Q: What does r²SCAN give for a neutral H interstitial in Ag₈Ga (space group I4/mmm, tetragonal) (27-atom cell, Ga-rich)?
A: The defect formation enthalpy ΔH_f is 0.8 eV.

Task: estimate the PET-OMat-S (machine-learned potential) result for a neutral Co vacancy defect in Ti₂CrCo (space group P4/mmm, tetragonal) (32-atom cell, from the pure elements).
Answer: defect formation enthalpy ΔH_f 1.8 eV

Q: What does PET-OMAD-S (machine-learned potential) give for a S dopant on a Te site (site 1 of 2) in Y₈Bi₃SbTe₄ (space group R3̄m, rhombohedral) (1 in 8)?
A: The substitutional energy is -0.9 eV.

Task: estimate the HSE result for a (112̄0)-oriented surface of RbTlI₂ (space group R3m, rhombohedral) (9.8 Å film).
Answer: surface energy γ 0.1 J m-2

Q: What does HSE give for a (112̄0)-oriented surface of Zr₂InN (space group R3̄m, rhombohedral) (4.9 Å film)?
A: The DOS near E_F (about ±0.2 eV) is 0.380 states/eV per atom.

Q: What does rev-vdW-DF2 give for TaSn₂S₃Te₃ (space group Cm, monoclinic)?
A: The enthalpy of formation is -0.4 eV/atom.

Task: estimate the HSE result for a (010)-oriented film of K₂NaGaAs₂ (about 7 Å thick, with Rb for the outermost K).
Answer: CBM depth below vacuum 1.0 eV

Task: estimate the PET-MAD-S 1.6+D3(BJ) (machine-learned potential) result for a two-dimensional structure of WMoSSe₃ (space group Pm, monoclinic) (2 layers).
Answer: energy of cleavage 0.5 J m-2

Q: What does HSE give for Mg₂YPd₃ (space group P4/mmm, tetragonal)?
A: The DOS near E_F (about ±0.4 eV) is 0.365 states/eV per atom.

Q: What does r2SCAN+rVV10 give for a neutral Ag vacancy (site 1 of 2) in MgAg6Al (space group P-6m2) (24-atom cell, from the pure elements) (remark: doubtful: it includes the strain energy of another functional's geometry)?
A: The defect formation enthalpy ΔH_f is 0.9 eV.

Task: estimate the GGA-PBEsol result for a neutral O interstitial in MoRh2 (space group Cmcm) (36-atom cell).
Answer: DOS near E_F (about ±0.4 eV) 0.750 states/eV per atom

Q: What does r²SCAN give for the (100) surface of CaPtAuAl2 (space group P4/nmm) (4.3 Å film)?
A: The electron work function is 3.2 eV.

Q: What does HSE give for a (110)-oriented surface of NiMoO₄ (space group Cmcm, orthorhombic) (9.4 Å film)?
A: The surface energy γ is 2.2 J m-2.

Q: What does mBEEF give for a La dopant on a Sc site in LuScO₃ (space group P6₃/mmc, hexagonal) (1 in 6) (remark: doubtful: the cell isn't fully relaxed)?
A: The calculated widest DOS gap near the Fermi level E_F is 3.599 eV and the calculated ε(lowest unoccupied) − ε(highest occupied) is 3.599 eV.

Q: What does rVV10 give for a two-dimensional structure of WMoS₂Se₂ (space group C2/m, monoclinic) (3 layers) (remark: doubtful)?
A: The CBM depth below vacuum is 3.9 eV.

Q: What does WC give for a (100)-oriented surface of Ti₄TaN₄ (space group I4/m, tetragonal) (10.0 Å film) (remark: doubtful: it includes the strain energy of another functional's geometry)?
A: The surface energy γ is 2.6 J m-2.

Task: estimate the SevenNet-l3i5 (machine-learned potential) result for LaLuO₂Te (space group I4mm, tetragonal).
Answer: mean atomic volume 20 Å³/atom

Q: What does TM give for a (100)-oriented surface of TlSe-type InGaSe₂ (space group I4/mcm, tetragonal) (4.1 Å film)?
A: The calculated lowest direct bandgap is 0.188 eV.

Q: What does r²SCAN give for a neutral Cl self-interstitial in Sb₃O₄Cl (space group P2/c, monoclinic) (32-atom cell, from the pure elements)?
A: The defect formation enthalpy ΔH_f is 1.7 eV.

Task: estimate the HSE result for a Be dopant on an Ir site in D019 MoIr₃ (1 in 18).
Answer: substitutional energy 0.5 eV

Task: estimate the r²SCAN result for a (001)-oriented surface of GeSi₂ (space group Pmna, orthorhombic) (8.3 Å film, hydrogen-capped).
Answer: CBM depth below vacuum 3.5 eV

Q: What does r2SCAN+D3(BJ)+SOC give for a (101̄0)-oriented surface of Ca₄RhAu₃ (space group R3̄m, rhombohedral) (7.2 Å film) (remark: doubtful)?
A: The DOS near E_F (about ±0.2 eV) is 0.348 states/eV per atom.

Q: What does HSE give for a neutral Sn vacancy defect (site 1 of 2) in SnSi₃ (space group P1, triclinic) (32-atom cell)?
A: The calculated ε(lowest unoccupied) − ε(highest occupied) is 0.000 eV.

Task: estimate the BEEF-vdW result for a (100)-oriented surface of YRh₂Ga₂ (space group P4/nmm, tetragonal) (8.4 Å film).
Answer: DOS near E_F (about ±0.2 eV) 0.499 states/eV per atom